Computed values

When a Co_i center in macedonite (PbTiO3) is calculated with r2SCAN, the cobalt Bader net charge at a total defect charge of 0 is 0.60 e.
When a Co_i center in tetragonal ordered AlSb0.5As0.5 (space group P-4m2) (an ordered alloy) is calculated with r2SCAN+rVV10, the cobalt Bader net charge at a total defect charge of +1 is 0.17 e.
When a Co_Mo center in 2H-MoSe2 is calculated with r2SCAN+rVV10, the cobalt Bader net charge at a total defect charge of +1 is 0.47 e, the cobalt Bader net charge at a total defect charge of 0 is 0.48 e, the cobalt Bader net charge at a total defect charge of -1 is 0.64 e and the cobalt Bader net charge at a total defect charge of -2 is 0.74 e.